We ran HSE06 on the vacancy-aluminum pair (V<sub>In</sub>–Al<sub>Zn</sub>) in monoclinic indium gallium zinc oxide (InGaZnO<sub>4</sub>) (space group #10) (Ga and Zn ordered in rows, charge -1, spin 1/2, on the In site with 6 O at a mean 2.19 Å, about Cs symmetry, nucleus: Ga with 5 O at 1.85 to 2.16 Å, 4.63 Å from the atom with the most spin, mean of 2 alike) (remark: the isotropic part lacks core polarization) and found that its principal ⁶⁹Ga hyperfine value (smallest in size) is -2.36 MHz, its principal ⁶⁹Ga hyperfine value (middle in size) is -3.07 MHz and its principal ⁶⁹Ga hyperfine value (largest in size) is -3.16 MHz. When the vacancy-boron pair (V<sub>Ga</sub>–B<sub>Ga</sub>) in gallium mononitride (GaN) (charge -2, spin 1/2, about C1 symmetry, nucleus: Ga with 4 N at 1.93 to 2.00 Å, 2.0 Å from the atom with the most spin) is calculated with HSE06 (remark: the isotropic part lacks core polarization), the principal ⁶⁹Ga hyperfine value (smallest in size) is -89.7 MHz, the principal ⁶⁹Ga hyperfine value (middle in size) is -95.2 MHz and the principal ⁶⁹Ga hyperfine value (largest in size) is -101 MHz. We ran HSE06 on zinc at the gallium position in monoclinic gallium sesquioxide (charge +1, spin 1, on the Ga site with 4 O at a mean 1.84 Å, about Cs symmetry, nucleus: Ga with 6 O at 1.92 to 2.06 Å, 2.04 Å from the atom with the most spin, mean of 2 alike) (remark: the isotropic part lacks core polarization) and found that its principal ⁶⁹Ga hyperfine value (smallest in size) is -23.9 MHz, its principal ⁶⁹Ga hyperfine value (middle in size) is -24.2 MHz and its principal ⁶⁹Ga hyperfine value (largest in size) is -24.4 MHz.